At the r2SCAN with independent particles and HSE06's gap, at 589 nm level, orthorhombic Ti2RbO2F5 (Pmm2, orthorhombic) shows a birefringence at 589 nm (if below the direct band gap) of 0.390 and a refractive index at 589 nm (for photon energies below the direct gap) of 1.70.
According to PBEsol, from the optical spectrum, HfWB4 (Immm) (wavelength: 633, thickness: 10) has a conduction-electron plasma energy of 6.77 eV.
According to r2SCAN+rVV10, monoclinic TlGeBrF2 (P21/m, monoclinic) has a Fröhlich polaron coupling constant αe of conduction-band electrons of 4.35, a large electron polaron binding energy of 95.8 meV, a Fröhlich polaron coupling constant αh of valence-band holes of 4.69, an Eb of the large hole polaron of 104.5 meV, a ⟨ħω_LO⟩ of 21 meV and a total (electronic + ionic) dielectric constant used for polaron modeling of 13.7.
According to PBEsol with the coupling to phonons, cubic CoMg2H6 (Fm-3m, cubic) has an electronic specific heat coefficient γ of 8.00 mJ/(mol K²).
According to r2SCAN+U, ZnNiO2 (R-3m) has a volume per atom of 9.4 Å^3/atom.
According to phonons at Γ and the response to a field (r2SCAN+rVV10), monoclinic CdHgBa2Te4 (P21/m, monoclinic) (temperature: 300, bands: hse06, carriers: electrons, doping: 19) has an εs (AMSET input) of 16.8 and an effective polar optical phonon energy ħω_po of 12 meV.
At the r2SCAN+rVV10 level, InGaBr4 (Pnna) shows a computed VBM–CBM gap of 2.66 eV.
According to r2SCAN+rVV10, KSbO2 (Pbcm) has a net magnetization of 0.00 μB per atom.
According to r²SCAN, orthorhombic MgS2C2N2 (Pnnm, orthorhombic) has an E_form of -0.24 eV atom⁻¹.
According to r2SCAN+D4, trigonal TeSe (P3221, trigonal) (remark: without LO-TO splitting) has a maximum zone-center phonon frequency (no LO-TO splitting) of 186 cm⁻¹.
According to r2SCAN with independent particles and HSE06's gap, orthorhombic SnBr2 (Pnma, orthorhombic) has a polarization anisotropy of the absorption onset of 0.34 eV.
According to rev-vdW-DF2, GeCl3 (R-3) has an E_form of -0.98 eV atom⁻¹.